{"formula": "Sr2BiSbO6", "sg": "R-3, #148", "case": "at 4 GPa", "xc": "EV93", "average ε∞": 4.671, "orientationally averaged refractive index in the long-wavelength limit": 2.161, "birefringence Δn (ne − no)": -0.091}
{"formula": "Ga2Al3Sb5", "sg": "R3m", "case": "at 4 GPa", "xc": "PBEsol", "remark": "doubtful", "average ε∞": 13.23, "orientationally averaged refractive index in the long-wavelength limit": 3.637}
{"formula": "FeSeS", "sg": "Pmn21, #31", "xc": "SOGGA", "remark": "doubtful", "average ε∞": 22.80, "orientationally averaged refractive index in the long-wavelength limit": 4.775}
{"formula": "Cs4SeS5", "sg": "Cm", "case": "on the lattice of Fr4SeS5", "xc": "PBEsol", "remark": "doubtful", "average ε∞": 4.171, "orientationally averaged refractive index in the long-wavelength limit": 2.042}
{"formula": "LaTaN2S", "sg": "P4mm, #99", "xc": "PBEsol", "remark": "doubtful", "average ε∞": 9.816, "Tr(κL)/3 at 300 K [W/m-K]": 17.02, "κL (⊥ c, 300 K) [W/m-K]": 21.59, "lattice thermal conductivity κL along c at 300 K [W/m-K]": 7.893, "Tr(κL)/3 at 300 K with zero isotopic mass variance [W/m-K]": 17.05, "orientationally averaged refractive index in the long-wavelength limit": 3.133}
{"formula": "CsAlSe2", "sg": "Ama2, #40", "xc": "r2SCAN", "average ε∞": 3.316, "orientationally averaged refractive index in the long-wavelength limit": 1.821}
{"formula": "InAl3PAs3", "sg": "Pmm2, #25", "xc": "AM05", "remark": "doubtful", "average ε∞": 10.10, "orientationally averaged refractive index in the long-wavelength limit": 3.177}
{"formula": "BiSAt", "sg": "P21/m", "xc": "HLE16", "average ε∞": 6.263, "orientationally averaged refractive index in the long-wavelength limit": 2.503}
{"formula": "KNaZn2Sb2", "sg": "P-3m1", "xc": "SOGGA", "remark": "doubtful", "average ε∞": 14.02, "orientationally averaged refractive index in the long-wavelength limit": 3.745}
{"formula": "Ir4As4TeSe3", "sg": "R3, #146", "xc": "LDA", "average ε∞": 18.49, "orientationally averaged refractive index in the long-wavelength limit": 4.300}
{"formula": "CsRbLi2HfSe4", "sg": "P2, #3", "xc": "r2SCAN", "average ε∞": 3.704, "orientationally averaged refractive index in the long-wavelength limit": 1.925}
{"formula": "NaRhSe2", "sg": "R-3m, #166", "case": "on the lattice of NaRhS2", "xc": "PBEsol", "remark": "doubtful", "average ε∞": 15.03, "orientationally averaged refractive index in the long-wavelength limit": 3.876}
{"formula": "ordered CdAs1.5P0.5", "sg": "C2, #5", "xc": "PBEsol", "remark": "doubtful", "average ε∞": 14.63, "Tr(κL)/3 at 300 K [W/m-K]": 3.273, "Tr(κL)/3 at 300 K with zero isotopic mass variance [W/m-K]": 3.296, "orientationally averaged refractive index in the long-wavelength limit": 3.825}
{"formula": "zinc blende beryllium oxide", "xc": "LDA", "average ε∞": 3.109, "orientationally averaged refractive index in the long-wavelength limit": 1.763, "birefringence Δn (ne − no)": 0.000, "measured": "BeO (P63mc): electronic permittivity = 3 (optical dielectric constant); BeO (bromellite, P63mc): size of the birefringence = 0.015 (at 589 nm); BeO (hexagonal, P63mc): refractive index = 1.719 (293 K)"}
{"formula": "SrCa2As2", "sg": "P-3m1, #164", "xc": "EV93", "average ε∞": 6.798, "orientationally averaged refractive index in the long-wavelength limit": 2.607}
{"formula": "wurtzite-derived Zn2PN3", "case": "+1% uniaxial strain along [100]", "xc": "r²SCAN+D3(BJ)", "average ε∞": 5.026, "orientationally averaged refractive index in the long-wavelength limit": 2.242}
{"formula": "germanium diselenide", "sg": "C2221, #20", "case": "on the lattice of SiSe2", "xc": "PBEsol", "remark": "doubtful", "average ε∞": 9.781, "orientationally averaged refractive index in the long-wavelength limit": 3.127, "measured": "unstrained GeSe2 (phase not stated): refractive index = 2.65 (at 589 nm, least principal value)"}
{"formula": "Sc2InAl2N5", "sg": "C2/m, #12", "case": "-1% biaxial strain in the (001) plane", "xc": "r²SCAN+D3(BJ)-ATM", "average ε∞": 7.006, "orientationally averaged refractive index in the long-wavelength limit": 2.647}
{"formula": "AuAlSe2", "sg": "I-42d, #122", "case": "on the lattice of AgAlSe2", "xc": "r2SCAN", "remark": "doubtful", "average ε∞": 8.467, "orientationally averaged refractive index in the long-wavelength limit": 2.910}
{"formula": "lithium niobite (LiNbO2)", "case": "-3% uniaxial strain along [11-20], other dimensions held", "xc": "AM05", "average ε∞": 8.403, "orientationally averaged refractive index in the long-wavelength limit": 2.899}
{"formula": "ordered Sn0.25Ge0.75C", "sg": "Amm2, #38", "xc": "r2SCAN", "average ε∞": 7.822, "orientationally averaged refractive index in the long-wavelength limit": 2.797}
{"formula": "Mg3HgS2SeTe", "sg": "Cm, #8", "xc": "PBEsol", "remark": "doubtful", "average ε∞": 6.015, "orientationally averaged refractive index in the long-wavelength limit": 2.453}
{"formula": "CsKZnSiTe4", "sg": "I222, #23", "xc": "N12", "average ε∞": 6.215, "orientationally averaged refractive index in the long-wavelength limit": 2.493}
{"formula": "Cu2Al2SO3", "sg": "Pm, #6", "xc": "r2SCAN", "remark": "doubtful", "average ε∞": 6.097, "orientationally averaged refractive index in the long-wavelength limit": 2.469}